First-principles data

formula, system, method, remark, result
an isolated pair of neutral V and Fe atoms, "lowest electronic state found, the interaction energy over the bare nuclei's repulsion", scalar-relativistic r2SCAN, not checked against measurements; r2SCAN's free V atom has a configuration that isn't the lowest in CCSD(T), interatomic screening function at 0.8 Å separation 0.0142; interatomic screening function at 0.9 Å separation 0.00907; interatomic screening function at 1 Å separation 0.00564; interatomic screening function at 1.1 Å separation 0.00331; interatomic screening function at 1.2 Å separation 0.00173; interatomic screening function at 1.3 Å separation 0.000738
isolated Ne⁰–Cu⁰ atom pair, "lowest-energy state found, ratio of the interatomic potential to the unscreened nuclear repulsion", scalar-relativistic r2SCAN, not checked against measurements, interatomic screening function at 0.45 Å separation 0.0832; interatomic screening function at 0.5 Å separation 0.0670; interatomic screening function at 0.6 Å separation 0.0452; interatomic screening function at 0.7 Å separation 0.0317; interatomic screening function at 0.8 Å separation 0.0225; interatomic screening function at 0.9 Å separation 0.0155
isolated Na⁰–Sb⁰ atom pair, "lowest-energy state found, ratio of the interatomic potential to the unscreened nuclear repulsion", scalar-relativistic r2SCAN, not checked against measurements, interatomic screening function at 1.8 Å separation 0.00110; interatomic screening function at 2 Å separation 0.000543; interatomic screening function at 2.2 Å separation 0.000133; interatomic screening function at 2.4 Å separation -0.000160; interatomic screening function at 2.6 Å separation -0.000338
isolated Br⁰–Tc⁰ atom pair, "lowest-energy state found, ratio of the interatomic potential to the unscreened nuclear repulsion", scalar-relativistic r2SCAN, not checked against measurements, interatomic screening function at 0.7 Å separation 0.0231; interatomic screening function at 0.8 Å separation 0.0164; interatomic screening function at 0.9 Å separation 0.0118
an isolated pair of neutral Mn and Tl atoms, "lowest electronic state found, the interaction energy over the bare nuclei's repulsion", scalar-relativistic r2SCAN, not checked against measurements, interatomic screening function at 0.3 Å separation 0.114; interatomic screening function at 0.35 Å separation 0.0882; interatomic screening function at 0.4 Å separation 0.0686; interatomic screening function at 0.45 Å separation 0.0545; interatomic screening function at 0.5 Å separation 0.0439; interatomic screening function at 0.6 Å separation 0.0286
isolated Te⁰–Xe⁰ atom pair, "lowest-energy state found, ratio of the interatomic potential to the unscreened nuclear repulsion", scalar-relativistic r2SCAN, not checked against measurements, interatomic screening function at 2.4 Å separation 0.000111; interatomic screening function at 2.6 Å separation 6.92e-05; interatomic screening function at 2.8 Å separation 5.97e-05; interatomic screening function at 3 Å separation 3.37e-05; interatomic screening function at 3.25 Å separation 1.32e-05; interatomic screening function at 3.5 Å separation 3.64e-06
isolated O⁰–Zr⁰ atom pair, "lowest-energy state found, ratio of the interatomic potential to the unscreened nuclear repulsion", scalar-relativistic r2SCAN, not checked against measurements; r2SCAN's free Zr atom has a configuration that isn't the lowest in CCSD(T), interatomic screening function at 0.8 Å separation 0.0212; interatomic screening function at 0.9 Å separation 0.0132; interatomic screening function at 1 Å separation 0.00783; interatomic screening function at 1.1 Å separation 0.00427; interatomic screening function at 1.2 Å separation 0.00180; interatomic screening function at 1.3 Å separation 4.82e-05
isolated Sr⁰–Nb⁰ atom pair, "lowest-energy state found, ratio of the interatomic potential to the unscreened nuclear repulsion", scalar-relativistic r2SCAN, not checked against measurements, interatomic screening function at 0.3 Å separation 0.129; interatomic screening function at 0.35 Å separation 0.101; interatomic screening function at 0.4 Å separation 0.0811; interatomic screening function at 0.45 Å separation 0.0660; interatomic screening function at 0.5 Å separation 0.0524; interatomic screening function at 0.6 Å separation 0.0344
isolated Mn⁰–Ni⁰ atom pair, "lowest-energy state found, ratio of the interatomic potential to the unscreened nuclear repulsion", scalar-relativistic r2SCAN, not checked against measurements, interatomic screening function at 0.6 Å separation 0.0346; interatomic screening function at 0.7 Å separation 0.0222; interatomic screening function at 0.8 Å separation 0.0147; interatomic screening function at 0.9 Å separation 0.00981; interatomic screening function at 1 Å separation 0.00644; interatomic screening function at 1.1 Å separation 0.00422
isolated Rh⁰–La⁰ atom pair, "lowest-energy state found, ratio of the interatomic potential to the unscreened nuclear repulsion", scalar-relativistic r2SCAN, not checked against measurements; r2SCAN's free La atom has a configuration that isn't the lowest in CCSD(T), interatomic screening function at 1.1 Å separation 0.00454; interatomic screening function at 1.2 Å separation 0.00295; interatomic screening function at 1.3 Å separation 0.00187; interatomic screening function at 1.4 Å separation 0.00113; interatomic screening function at 1.5 Å separation 0.000614; interatomic screening function at 1.6 Å separation 0.000259
isolated N⁰–W⁰ atom pair, "lowest-energy state found, ratio of the interatomic potential to the unscreened nuclear repulsion", scalar-relativistic r2SCAN, not checked against measurements, interatomic screening function at 0.5 Å separation 0.0517; interatomic screening function at 0.6 Å separation 0.0341; interatomic screening function at 0.7 Å separation 0.0224
isolated Al⁰–Ba⁰ atom pair, "lowest-energy state found, ratio of the interatomic potential to the unscreened nuclear repulsion", scalar-relativistic r2SCAN, not checked against measurements, interatomic screening function at 0.6 Å separation 0.0452; interatomic screening function at 0.7 Å separation 0.0321; interatomic screening function at 0.8 Å separation 0.0230; interatomic screening function at 0.9 Å separation 0.0170; interatomic screening function at 1 Å separation 0.0132; interatomic screening function at 1.1 Å separation 0.0104
isolated Mg⁰–Si⁰ atom pair, "lowest-energy state found, ratio of the interatomic potential to the unscreened nuclear repulsion", scalar-relativistic r2SCAN, not checked against measurements, interatomic screening function at 0.1 Å separation 0.513; interatomic screening function at 0.125 Å separation 0.450; interatomic screening function at 0.15 Å separation 0.399; interatomic screening function at 0.2 Å separation 0.315; interatomic screening function at 0.25 Å separation 0.248; interatomic screening function at 0.3 Å separation 0.198
isolated Ar⁰–Cd⁰ atom pair, "lowest-energy state found, ratio of the interatomic potential to the unscreened nuclear repulsion", scalar-relativistic r2SCAN, not checked against measurements; the basis may hold a barely bound electron too tightly, interatomic screening function at 0.45 Å separation 0.0758
isolated Nb⁰–Pd⁰ atom pair, "lowest-energy state found, ratio of the interatomic potential to the unscreened nuclear repulsion", scalar-relativistic r2SCAN, not checked against measurements, interatomic screening function at 0.3 Å separation 0.123; interatomic screening function at 0.35 Å separation 0.0981; interatomic screening function at 0.4 Å separation 0.0782; interatomic screening function at 0.45 Å separation 0.0620; interatomic screening function at 0.5 Å separation 0.0501; interatomic screening function at 0.6 Å separation 0.0343
an isolated pair of neutral Sc and Lu atoms, "lowest electronic state found, the interaction energy over the bare nuclei's repulsion", scalar-relativistic r2SCAN, not checked against measurements, interatomic screening function at 1.3 Å separation 0.00212; interatomic screening function at 1.4 Å separation 0.00147; interatomic screening function at 1.5 Å separation 0.00102; interatomic screening function at 1.6 Å separation 0.000694; interatomic screening function at 1.8 Å separation 0.000287; interatomic screening function at 2 Å separation 8.49e-05
isolated Ge⁰–Hg⁰ atom pair, "lowest-energy state found, ratio of the interatomic potential to the unscreened nuclear repulsion", scalar-relativistic r2SCAN, not checked against measurements, interatomic screening function at 0.35 Å separation 0.0839; interatomic screening function at 0.4 Å separation 0.0659; interatomic screening function at 0.45 Å separation 0.0524; interatomic screening function at 0.5 Å separation 0.0417; interatomic screening function at 0.6 Å separation 0.0263; interatomic screening function at 0.7 Å separation 0.0173
isolated N⁰–Hg⁰ atom pair, "lowest-energy state found, ratio of the interatomic potential to the unscreened nuclear repulsion", scalar-relativistic r2SCAN, not checked against measurements, interatomic screening function at 0.5 Å separation 0.0547; interatomic screening function at 0.6 Å separation 0.0364; interatomic screening function at 0.7 Å separation 0.0243; interatomic screening function at 0.8 Å separation 0.0164; interatomic screening function at 0.9 Å separation 0.0112; interatomic screening function at 1 Å separation 0.00769
isolated Li⁰–Y⁰ atom pair, "lowest-energy state found, ratio of the interatomic potential to the unscreened nuclear repulsion", scalar-relativistic r2SCAN, not checked against measurements, interatomic screening function at 0.35 Å separation 0.156; interatomic screening function at 0.4 Å separation 0.130; interatomic screening function at 0.45 Å separation 0.108; interatomic screening function at 0.5 Å separation 0.0892; interatomic screening function at 0.6 Å separation 0.0630; interatomic screening function at 0.7 Å separation 0.0461
isolated Te⁰–W⁰ atom pair, "lowest-energy state found, ratio of the interatomic potential to the unscreened nuclear repulsion", scalar-relativistic r2SCAN, not checked against measurements, interatomic screening function at 0.4 Å separation 0.0603; interatomic screening function at 0.45 Å separation 0.0469; interatomic screening function at 0.5 Å separation 0.0372; interatomic screening function at 0.6 Å separation 0.0244; interatomic screening function at 0.7 Å separation 0.0163; interatomic screening function at 0.8 Å separation 0.0110
isolated Os⁰–Au⁰ atom pair, "lowest-energy state found, ratio of the interatomic potential to the unscreened nuclear repulsion", scalar-relativistic r2SCAN, "not checked against measurements; lacks spin-orbit coupling, which matters here", interatomic screening function at 2 Å separation 1.08e-05; interatomic screening function at 2.2 Å separation -4.49e-05; interatomic screening function at 2.4 Å separation -6.58e-05
isolated Be⁰–Co⁰ atom pair, "lowest-energy state found, ratio of the interatomic potential to the unscreened nuclear repulsion", scalar-relativistic r2SCAN, not checked against measurements; r2SCAN's free Co atom has a configuration that isn't the lowest in CCSD(T), interatomic screening function at 0.6 Å separation 0.0516; interatomic screening function at 0.7 Å separation 0.0336; interatomic screening function at 0.8 Å separation 0.0217; interatomic screening function at 0.9 Å separation 0.0143; interatomic screening function at 1 Å separation 0.00974; interatomic screening function at 1.1 Å separation 0.00624
isolated Ca⁰–Lu⁰ atom pair, "lowest-energy state found, ratio of the interatomic potential to the unscreened nuclear repulsion", scalar-relativistic r2SCAN, not checked against measurements, interatomic screening function at 0.7 Å separation 0.0201; interatomic screening function at 0.8 Å separation 0.0138; interatomic screening function at 0.9 Å separation 0.00956; interatomic screening function at 1 Å separation 0.00674; interatomic screening function at 1.1 Å separation 0.00483; interatomic screening function at 1.2 Å separation 0.00351
pair of neutral Hg atoms in vacuum, "lowest-energy state found, ratio of the interatomic potential to the unscreened nuclear repulsion", scalar-relativistic r2SCAN, not checked against measurements, interatomic screening function at 0.45 Å separation 0.0406; interatomic screening function at 0.5 Å separation 0.0314; interatomic screening function at 0.6 Å separation 0.0198; interatomic screening function at 0.7 Å separation 0.0131; interatomic screening function at 0.8 Å separation 0.00886; interatomic screening function at 0.9 Å separation 0.00611
isolated S⁰–Kr⁰ atom pair, "lowest-energy state found, ratio of the interatomic potential to the unscreened nuclear repulsion", scalar-relativistic r2SCAN, not checked against measurements, interatomic screening function at 0.2 Å separation 0.258; interatomic screening function at 0.25 Å separation 0.198; interatomic screening function at 0.3 Å separation 0.155; interatomic screening function at 0.35 Å separation 0.124; interatomic screening function at 0.4 Å separation 0.102; interatomic screening function at 0.45 Å separation 0.0849
isolated Al⁰–Ag⁰ atom pair, "lowest-energy state found, ratio of the interatomic potential to the unscreened nuclear repulsion", scalar-relativistic r2SCAN, not checked against measurements, interatomic screening function at 1.1 Å separation 0.00783; interatomic screening function at 1.2 Å separation 0.00535; interatomic screening function at 1.3 Å separation 0.00365; interatomic screening function at 1.4 Å separation 0.00248; interatomic screening function at 1.5 Å separation 0.00163; interatomic screening function at 1.6 Å separation 0.00101
isolated K⁰–Bi⁰ atom pair, "lowest-energy state found, ratio of the interatomic potential to the unscreened nuclear repulsion", scalar-relativistic r2SCAN, not checked against measurements, interatomic screening function at 0.7 Å separation 0.0232; interatomic screening function at 0.8 Å separation 0.0164; interatomic screening function at 0.9 Å separation 0.0119; interatomic screening function at 1 Å separation 0.00882
isolated Te⁰–Hf⁰ atom pair, "lowest-energy state found, ratio of the interatomic potential to the unscreened nuclear repulsion", scalar-relativistic r2SCAN, "not checked against measurements; lacks spin-orbit coupling, which matters here", interatomic screening function at 1.8 Å separation 0.000272; interatomic screening function at 2 Å separation 1.44e-05; interatomic screening function at 2.2 Å separation -0.000125; interatomic screening function at 2.4 Å separation -0.000191
isolated Co⁰–Cd⁰ atom pair, "lowest-energy state found, ratio of the interatomic potential to the unscreened nuclear repulsion", scalar-relativistic r2SCAN, not checked against measurements, interatomic screening function at 0.7 Å separation 0.0223; interatomic screening function at 0.8 Å separation 0.0152; interatomic screening function at 0.9 Å separation 0.0108
isolated Si⁰–Hg⁰ atom pair, "lowest-energy state found, ratio of the interatomic potential to the unscreened nuclear repulsion", scalar-relativistic r2SCAN, not checked against measurements, interatomic screening function at 1.2 Å separation 0.00404; interatomic screening function at 1.3 Å separation 0.00283; interatomic screening function at 1.4 Å separation 0.00198; interatomic screening function at 1.5 Å separation 0.00136; interatomic screening function at 1.6 Å separation 0.000913; interatomic screening function at 1.8 Å separation 0.000352
isolated N⁰–Hf⁰ atom pair, "lowest-energy state found, ratio of the interatomic potential to the unscreened nuclear repulsion", scalar-relativistic r2SCAN, not checked against measurements, interatomic screening function at 0.2 Å separation 0.221; interatomic screening function at 0.25 Å separation 0.168; interatomic screening function at 0.3 Å separation 0.131; interatomic screening function at 0.35 Å separation 0.103; interatomic screening function at 0.4 Å separation 0.0807; interatomic screening function at 0.45 Å separation 0.0642
an isolated pair of neutral Ti and Lu atoms, "lowest electronic state found, the interaction energy over the bare nuclei's repulsion", scalar-relativistic r2SCAN, not checked against measurements, interatomic screening function at 0.3 Å separation 0.117; interatomic screening function at 0.35 Å separation 0.0911; interatomic screening function at 0.4 Å separation 0.0710; interatomic screening function at 0.45 Å separation 0.0554; interatomic screening function at 0.5 Å separation 0.0437; interatomic screening function at 0.6 Å separation 0.0284